Relaxed structures from a DFT study of interstitial B at the coincidence interface of B20 CoSi(001) with Ta-terminated WC-type TaN(0001)

They can include metastable forms and reference structures, such as a clean host or a free molecule. Learned potentials proposed many of the starting structures, and made any amorphous part.

A slab (BCo80N63Si80Ta84, net moment 0.2 μB), relaxed in r2SCAN with the first 74 atoms held:
308
Lattice="8.7644 0 0 -4.3822 17.5288 0 0 0 33.45" pbc="T T F"
N 7.292 2.448 13.733
N 1.429 2.474 13.706
N 4.379 2.505 13.719
N -0.018 4.941 13.67
N 2.913 4.954 13.697
N 5.825 4.983 13.695
N -1.473 7.415 13.727
N 1.437 7.44 13.696
N 0.001 9.927 13.716
N 5.828 0.007 13.765
N 4.38 7.473 13.751
N 2.921 9.933 13.775
N 5.842 9.959 13.778
N -1.463 12.439 13.833
N 1.44 12.474 13.785
N 0.008 15.025 13.794
N -1.473 17.503 13.765
N 4.363 17.49 13.776
N 4.381 12.469 13.867
N -2.93 14.991 13.857
N 2.909 14.967 13.851
Ta 2.89 1.722 15.095
Ta 7.297 4.138 15.067
Ta 2.886 6.648 15.109
Ta -1.422 9.074 15.103
Ta 0.023 1.628 15.238
Ta 1.437 4.118 15.25
Ta 4.364 4.226 15.189
Ta 0.008 6.552 15.202
Ta 2.894 11.606 15.223
Ta -1.439 14.159 15.224
Ta -0.01 16.723 15.237
Ta 2.881 16.682 15.194
Ta 5.803 1.726 15.277
Ta 5.821 6.644 15.283
Ta 1.441 9.048 15.258
Ta 4.381 9.159 15.267
Ta 0.008 11.543 15.253
Ta 1.414 14.095 15.29
Ta 5.857 11.592 15.386
Ta 4.412 14.145 15.418
Ta -2.922 16.674 15.365
Co 3.571 2.941 17.19
Co 7.95 3.071 17.195
Co 3.635 7.631 17.232
Co -0.873 7.708 17.216
Si 7.155 0.812 17.318
Si 2.756 5.24 17.264
Si 7.116 5.425 17.272
Si 2.671 0.666 17.35
Si 2.774 9.882 17.358
Si -1.777 9.964 17.398
Co 3.743 12.031 17.443
Co -0.918 12.128 17.419
Co -0.904 16.055 17.429
Co 3.705 16.214 17.409
Si 2.769 14.113 17.507
Si 1.381 12.011 17.594
Si -1.949 14.087 17.613
Si 1.373 16.198 17.593
Si 1.377 7.549 17.685
Si 1.378 2.992 17.815
Si 5.741 3.105 17.772
Co 0.522 5.383 17.993
Co 4.878 5.384 18.036
Si 5.742 7.591 17.963
Co 0.504 9.844 18.002
Co 4.888 0.867 18.053
Co 0.491 0.895 18.177
Co 0.541 14.1 18.211
Si -3.023 16.18 18.212
Co 4.858 9.792 18.264
Si 5.747 11.91 18.281
Co 4.791 14.097 18.467
Ta -0.011 1.605 6.521
Ta 2.911 1.606 6.519
Ta 5.832 1.606 6.52
Ta 1.45 4.12 6.5
Ta 4.372 4.12 6.501
Ta 7.293 4.12 6.5
Ta -0.01 6.638 6.503
Ta 2.912 6.638 6.505
Ta 5.832 6.639 6.506
Ta 1.452 9.15 6.526
Ta -1.471 9.15 6.527
Ta 4.373 9.15 6.531
Ta -0.01 16.633 6.549
Ta 5.833 11.65 6.559
Ta -0.009 11.65 6.553
Ta 2.914 11.65 6.557
Ta -1.471 14.141 6.567
Ta 1.452 14.141 6.565
Ta 4.373 14.141 6.571
Ta -2.932 16.632 6.553
Ta 2.912 16.632 6.551
N 1.449 2.449 7.983
N 4.372 2.449 7.983
N 7.293 2.448 7.983
N -0.011 4.961 7.968
N 2.911 4.962 7.969
N 5.832 4.963 7.97
N -1.471 7.473 7.981
N 1.451 7.473 7.98
N 4.373 7.474 7.984
N -0.009 9.979 8.008
N 2.914 9.98 8.012
N 5.833 9.98 8.014
N -1.471 12.477 8.037
N 1.453 12.477 8.035
N 4.374 12.478 8.041
N -2.932 14.971 8.042
N -0.01 14.971 8.037
N 2.914 14.971 8.04
N -1.472 17.47 8.013
N 1.451 17.47 8.013
N 4.372 17.469 8.015
Ta -0.011 1.618 9.41
Ta 2.91 1.619 9.406
Ta 5.832 1.619 9.409
Ta 1.45 4.126 9.386
Ta 4.371 4.127 9.386
Ta 7.293 4.126 9.384
Ta -0.01 6.635 9.389
Ta 2.912 6.636 9.391
Ta 5.832 6.636 9.394
Ta -1.47 9.142 9.415
Ta 1.452 9.142 9.416
Ta 4.373 9.143 9.423
Ta -0.009 11.644 9.446
Ta -2.932 16.642 9.449
Ta -0.01 16.644 9.441
Ta 2.912 16.643 9.445
Ta 2.914 11.645 9.453
Ta 5.834 11.645 9.458
Ta -1.471 14.144 9.464
Ta 1.452 14.144 9.46
Ta 4.374 14.143 9.473
N 7.291 2.449 10.849
N 1.445 2.458 10.848
N 4.374 2.459 10.848
N -0.008 4.959 10.83
N 2.909 4.96 10.833
N 5.829 4.967 10.833
N -1.473 7.462 10.847
N 1.449 7.468 10.844
N 4.375 7.471 10.854
N -0.005 9.97 10.874
N 2.915 9.971 10.885
N 5.831 9.977 10.888
N -1.473 12.474 10.918
N 1.454 12.477 10.909
N 4.378 12.478 10.93
N -2.933 14.976 10.931
N -0.009 14.978 10.913
N 2.916 14.972 10.923
N -1.475 17.475 10.885
N 1.45 17.483 10.885
N 4.374 17.475 10.892
Ta -0.015 1.62 12.31
Ta 2.909 1.627 12.287
Ta 5.83 1.63 12.315
Ta 1.448 4.129 12.283
Ta 4.371 4.137 12.278
Ta 7.288 4.126 12.259
Ta -0.012 6.624 12.279
Ta 2.912 6.63 12.274
Ta 5.829 6.634 12.3
Ta -1.472 9.127 12.297
Ta 1.456 9.131 12.315
Ta 4.377 9.137 12.333
Ta -0.007 11.636 12.345
Ta 2.91 16.648 12.345
Ta -0.01 16.66 12.341
Ta 2.917 11.637 12.357
Ta 5.835 11.64 12.387
Ta -1.467 14.144 12.375
Ta 1.453 14.145 12.37
Ta 4.375 14.142 12.411
Ta -2.934 16.648 12.371
Co 2.654 4.353 19.344
Co 7.028 4.381 19.318
Si 3.551 2.196 19.436
Si 7.912 2.227 19.43
Si 3.531 6.642 19.41
Si -0.822 6.661 19.399
Co -1.705 8.828 19.435
Co 2.611 8.784 19.384
Co 2.62 17.486 19.426
Si -0.8 11.049 19.542
Co -1.684 17.502 19.515
Si 3.516 11.029 19.583
Co 2.609 13.115 19.562
Si -0.814 15.349 19.624
Si 3.487 15.404 19.643
Co -1.709 13.164 19.663
Si 0.517 4.421 20.172
Si 4.901 4.427 20.189
Si 0.511 8.827 20.223
Si 0.511 0.043 20.334
Si 4.908 0.023 20.287
Co 1.409 2.176 20.321
Co 5.784 2.165 20.289
Co 1.402 6.561 20.28
Co 5.796 6.572 20.276
Si 4.906 8.816 20.309
Co 1.4 10.932 20.436
Si 0.518 13.177 20.378
Co 5.798 10.95 20.464
Si 4.899 13.182 20.5
Co -2.976 15.334 20.508
Co 1.39 15.3 20.483
Co 3.601 3.118 21.572
Co 7.961 3.12 21.556
Si 2.709 5.243 21.61
Si 7.091 5.247 21.604
Co -0.793 7.486 21.575
Co 3.582 7.478 21.577
Si 2.713 0.882 21.697
Si 7.079 0.88 21.683
Si -1.649 9.62 21.715
Si 2.711 9.602 21.712
Co -0.776 11.867 21.745
Co 3.564 11.852 21.737
Co -0.773 16.271 21.729
Co 3.569 16.281 21.719
Si -1.665 14.02 21.827
Si 2.704 14.007 21.806
Si 1.335 3.068 22.442
Si 5.722 3.064 22.442
Co 0.468 5.292 22.48
Co 4.846 5.297 22.488
Si 1.346 7.432 22.451
Si 5.727 7.428 22.454
Co 0.462 0.929 22.558
Co 4.853 0.928 22.56
Co 0.47 9.663 22.575
Co 4.849 9.659 22.587
Si 1.346 11.799 22.592
Si 5.729 11.793 22.619
Si -3.056 16.221 22.579
Si 1.338 16.219 22.575
Co 0.472 14.053 22.675
Co 4.844 14.052 22.671
Co 2.65 4.375 23.773
Co 7.033 4.369 23.767
Si -0.84 6.585 23.835
Co -1.729 8.72 23.842
Co 2.655 8.732 23.837
Co 2.655 0.008 23.857
Co 7.035 0.011 23.866
Si 7.921 2.249 23.872
Si 3.54 2.252 23.874
Si 3.54 6.606 23.868
Co -1.726 13.123 23.939
Co 2.644 13.123 23.934
Si -0.821 10.967 23.989
Si 3.554 10.961 23.989
Si -0.846 15.389 23.978
Si 3.541 15.391 23.976
Si 0.519 0.078 24.738
Si 4.906 0.078 24.74
Co 1.407 2.221 24.702
Co 5.789 2.219 24.701
Si 0.526 4.439 24.664
Si 4.904 4.426 24.662
Co 1.408 6.58 24.694
Co 5.777 6.555 24.67
Si 0.536 8.795 24.703
Si 4.916 8.796 24.724
Co 5.832 10.936 24.843
Co 1.399 10.956 24.805
Si 0.522 13.2 24.804
Si 4.904 13.192 24.796
Co -2.977 15.371 24.789
Co 1.413 15.357 24.787
Co -0.864 7.487 25.925
B -1.832 9.267 25.897
Co 3.541 3.155 25.972
Co 7.931 3.156 25.967
Co 3.547 7.524 25.999
Co -0.822 11.902 26.133
Co 3.557 11.867 26.091
Co -0.829 16.319 26.051
Co 3.546 16.317 26.052
Si 7.043 5.27 26.223
Si 2.674 0.941 26.28
Si 7.055 0.938 26.277
Si 2.663 5.292 26.252
Si 2.655 9.638 26.349
Si -1.697 14.093 26.343
Si 2.684 14.067 26.336
Co 4.856 5.325 26.8
Co 0.471 5.352 26.801
Co 0.31 9.711 26.782
Co 0.487 0.997 26.851
Co 4.87 0.994 26.853
Si 5.689 3.15 26.86
Si 1.304 3.161 26.861
Si 1.264 7.525 26.869
Si 5.714 7.45 26.86
Co 5.016 9.645 26.87
Si 1.358 11.911 26.927
Co 0.5 14.126 26.907
Co 4.866 14.15 26.901
Si -3.07 16.326 26.924
Si 1.314 16.315 26.936
Si 5.672 11.986 26.969
Si -1.66 10.213 27.757

A slab (Co80N63Si80Ta84, net moment 0.8 μB), relaxed in r2SCAN with the first 74 atoms held:
307
Lattice="8.7644 0 0 -4.3822 17.5288 0 0 0 33.45" pbc="T T F"
N 7.292 2.448 13.733
N 1.429 2.474 13.706
N 4.379 2.505 13.719
N -0.018 4.941 13.67
N 2.913 4.954 13.697
N 5.825 4.983 13.695
N -1.473 7.415 13.727
N 1.437 7.44 13.696
N 0.001 9.927 13.716
N 5.828 0.007 13.765
N 4.38 7.473 13.751
N 2.921 9.933 13.775
N 5.842 9.959 13.778
N -1.463 12.439 13.833
N 1.44 12.474 13.785
N 0.008 15.025 13.794
N -1.473 17.503 13.765
N 4.363 17.49 13.776
N 4.381 12.469 13.867
N -2.93 14.991 13.857
N 2.909 14.967 13.851
Ta 2.89 1.722 15.095
Ta 7.297 4.138 15.067
Ta 2.886 6.648 15.109
Ta -1.422 9.074 15.103
Ta 0.023 1.628 15.238
Ta 1.437 4.118 15.25
Ta 4.364 4.226 15.189
Ta 0.008 6.552 15.202
Ta 2.894 11.606 15.223
Ta -1.439 14.159 15.224
Ta -0.01 16.723 15.237
Ta 2.881 16.682 15.194
Ta 5.803 1.726 15.277
Ta 5.821 6.644 15.283
Ta 1.441 9.048 15.258
Ta 4.381 9.159 15.267
Ta 0.008 11.543 15.253
Ta 1.414 14.095 15.29
Ta 5.857 11.592 15.386
Ta 4.412 14.145 15.418
Ta -2.922 16.674 15.365
Co 3.571 2.941 17.19
Co 7.95 3.071 17.195
Co 3.635 7.631 17.232
Co -0.873 7.708 17.216
Si 7.155 0.812 17.318
Si 2.756 5.24 17.264
Si 7.116 5.425 17.272
Si 2.671 0.666 17.35
Si 2.774 9.882 17.358
Si -1.777 9.964 17.398
Co 3.743 12.031 17.443
Co -0.918 12.128 17.419
Co -0.904 16.055 17.429
Co 3.705 16.214 17.409
Si 2.769 14.113 17.507
Si 1.381 12.011 17.594
Si -1.949 14.087 17.613
Si 1.373 16.198 17.593
Si 1.377 7.549 17.685
Si 1.378 2.992 17.815
Si 5.741 3.105 17.772
Co 0.522 5.383 17.993
Co 4.878 5.384 18.036
Si 5.742 7.591 17.963
Co 0.504 9.844 18.002
Co 4.888 0.867 18.053
Co 0.491 0.895 18.177
Co 0.541 14.1 18.211
Si -3.023 16.18 18.212
Co 4.858 9.792 18.264
Si 5.747 11.91 18.281
Co 4.791 14.097 18.467
Ta -0.011 1.605 6.521
Ta 2.911 1.606 6.519
Ta 5.832 1.606 6.52
Ta 1.45 4.12 6.5
Ta 4.372 4.12 6.501
Ta 7.293 4.12 6.5
Ta -0.01 6.638 6.503
Ta 2.912 6.638 6.505
Ta 5.832 6.639 6.506
Ta -1.471 9.15 6.527
Ta 1.452 9.15 6.526
Ta 4.373 9.15 6.531
Ta -0.01 16.633 6.549
Ta -0.009 11.65 6.553
Ta 2.914 11.65 6.557
Ta 5.833 11.65 6.559
Ta -1.471 14.141 6.567
Ta 1.452 14.141 6.565
Ta 4.373 14.141 6.571
Ta -2.932 16.632 6.553
Ta 2.912 16.632 6.551
N 1.449 2.449 7.983
N 4.372 2.449 7.983
N 7.293 2.448 7.983
N -0.011 4.961 7.968
N 2.911 4.962 7.969
N 5.832 4.963 7.97
N -1.471 7.473 7.981
N 1.451 7.473 7.98
N 4.373 7.474 7.984
N -0.009 9.979 8.008
N 2.914 9.98 8.012
N 5.833 9.98 8.014
N -1.471 12.477 8.037
N 1.453 12.477 8.035
N 4.374 12.478 8.041
N -2.932 14.971 8.042
N -0.01 14.971 8.037
N 2.914 14.971 8.04
N -1.472 17.47 8.013
N 1.451 17.47 8.013
N 4.372 17.469 8.015
Ta -0.011 1.618 9.41
Ta 2.91 1.619 9.406
Ta 5.832 1.619 9.409
Ta 1.45 4.126 9.386
Ta 4.371 4.127 9.386
Ta 7.293 4.126 9.384
Ta -0.01 6.635 9.389
Ta 2.912 6.636 9.391
Ta 5.832 6.636 9.394
Ta -1.47 9.142 9.415
Ta 1.452 9.142 9.416
Ta 4.373 9.143 9.423
Ta -0.009 11.644 9.446
Ta -2.932 16.642 9.449
Ta -0.01 16.644 9.441
Ta 2.912 16.643 9.445
Ta 2.914 11.645 9.453
Ta 5.834 11.645 9.458
Ta -1.471 14.144 9.464
Ta 1.452 14.144 9.46
Ta 4.374 14.143 9.473
N 7.291 2.449 10.849
N 1.445 2.458 10.848
N 4.374 2.459 10.848
N -0.008 4.959 10.83
N 2.909 4.96 10.833
N 5.829 4.967 10.833
N -1.474 7.462 10.847
N 1.449 7.468 10.844
N 4.375 7.471 10.854
N -0.005 9.97 10.874
N 2.915 9.971 10.885
N 5.831 9.977 10.888
N -1.473 12.474 10.918
N 1.453 12.477 10.909
N 4.378 12.478 10.93
N -2.933 14.976 10.931
N -0.009 14.978 10.913
N 2.916 14.972 10.923
N -1.475 17.475 10.885
N 1.45 17.483 10.885
N 4.374 17.475 10.892
Ta -0.015 1.62 12.31
Ta 2.909 1.627 12.287
Ta 5.83 1.63 12.315
Ta 1.448 4.129 12.283
Ta 4.371 4.137 12.278
Ta 7.288 4.126 12.259
Ta -0.012 6.624 12.279
Ta 2.912 6.63 12.274
Ta 5.829 6.634 12.3
Ta -1.472 9.128 12.297
Ta 1.456 9.131 12.315
Ta 4.377 9.137 12.333
Ta -0.007 11.636 12.345
Ta 2.91 16.648 12.345
Ta -0.01 16.66 12.341
Ta 2.917 11.637 12.357
Ta 5.835 11.64 12.387
Ta -1.467 14.144 12.375
Ta 1.453 14.145 12.37
Ta 4.375 14.142 12.411
Ta -2.934 16.648 12.371
Co 2.654 4.358 19.348
Co 7.028 4.379 19.321
Si 3.552 2.197 19.438
Si 7.912 2.226 19.433
Si 3.535 6.64 19.416
Si -0.827 6.656 19.399
Co -1.703 8.825 19.434
Co 2.612 8.777 19.385
Co 2.62 17.487 19.428
Si -0.799 11.05 19.538
Co -1.684 17.503 19.516
Si 3.517 11.028 19.581
Co 2.609 13.116 19.56
Si -0.813 15.351 19.624
Si 3.489 15.406 19.643
Co -1.705 13.165 19.66
Si 0.514 4.416 20.173
Si 4.903 4.428 20.193
Si 0.512 8.827 20.216
Si 0.512 0.044 20.337
Si 4.908 0.025 20.289
Co 1.41 2.176 20.325
Co 5.784 2.164 20.296
Co 1.395 6.551 20.297
Co 5.795 6.572 20.286
Si 4.909 8.813 20.31
Co 1.401 10.927 20.434
Si 0.521 13.179 20.376
Co 5.796 10.949 20.455
Si 4.9 13.184 20.494
Co -2.974 15.337 20.509
Co 1.391 15.303 20.483
Co 3.606 3.116 21.578
Co 7.964 3.119 21.563
Si 2.716 5.24 21.619
Si 7.094 5.246 21.612
Co -0.768 7.485 21.581
Co 3.587 7.478 21.588
Si 2.715 0.881 21.702
Si 7.08 0.88 21.69
Si -1.644 9.624 21.704
Si 2.711 9.599 21.712
Co -0.768 11.864 21.736
Co 3.563 11.852 21.728
Co -0.77 16.271 21.731
Co 3.57 16.282 21.72
Si -1.659 14.021 21.821
Si 2.707 14.009 21.801
Si 1.337 3.064 22.447
Si 5.728 3.063 22.451
Co 0.469 5.301 22.49
Co 4.853 5.294 22.5
Si 1.355 7.43 22.467
Si 5.73 7.42 22.464
Co 0.463 0.925 22.565
Co 4.855 0.926 22.567
Co 0.471 9.658 22.579
Co 4.855 9.661 22.588
Si 1.346 11.8 22.585
Si 5.734 11.804 22.59
Si -3.055 16.218 22.582
Si 1.341 16.217 22.579
Co 0.477 14.057 22.673
Co 4.845 14.052 22.666
Co 2.652 4.367 23.777
Co 7.04 4.373 23.779
Co -1.725 8.721 23.813
Co 2.657 8.73 23.846
Co 2.656 0.002 23.862
Co 7.036 0.005 23.873
Si 3.545 2.248 23.882
Si 7.924 2.247 23.881
Si -0.828 6.595 23.876
Si 3.551 6.599 23.875
Co -1.724 13.123 23.927
Co 2.643 13.125 23.923
Si -0.827 10.972 23.961
Si 3.545 10.965 23.969
Si -0.844 15.384 23.98
Si 3.543 15.386 23.979
Si 0.52 0.067 24.746
Si 4.907 0.072 24.747
Co 1.411 2.214 24.707
Co 5.794 2.216 24.71
Si 0.53 4.433 24.677
Si 4.916 4.433 24.678
Co 1.416 6.57 24.699
Co 5.798 6.574 24.701
Si 0.539 8.793 24.726
Si 4.921 8.793 24.731
Co 5.808 10.934 24.773
Co 1.409 10.95 24.791
Si 0.529 13.187 24.808
Si 4.91 13.183 24.796
Co 1.415 15.347 24.794
Co -2.975 15.359 24.795
Co 7.934 3.15 25.978
Co 3.552 3.151 25.977
Co -0.826 7.501 25.987
Co 3.558 7.495 25.994
Co -0.832 11.875 26.069
Co 3.553 11.879 26.066
Co -0.83 16.304 26.055
Co 3.544 16.301 26.062
Si 2.675 0.93 26.285
Si 7.057 0.927 26.284
Si 2.676 5.279 26.253
Si 7.059 5.279 26.252
Si -1.7 9.631 26.312
Si 2.686 9.63 26.299
Si -1.698 14.047 26.329
Si 2.679 14.042 26.342
Co 0.489 5.333 26.817
Co 4.873 5.333 26.818
Co 0.488 0.984 26.857
Co 4.871 0.987 26.858
Si 1.312 3.145 26.867
Si 5.694 3.146 26.87
Si 1.319 7.485 26.882
Si 5.699 7.485 26.889
Co 0.494 9.693 26.871
Co 4.878 9.688 26.882
Si 1.319 11.889 26.948
Si 5.69 11.873 26.947
Co 0.489 14.11 26.917
Co 4.876 14.11 26.911
Si -3.072 16.304 26.932
Si 1.308 16.301 26.941
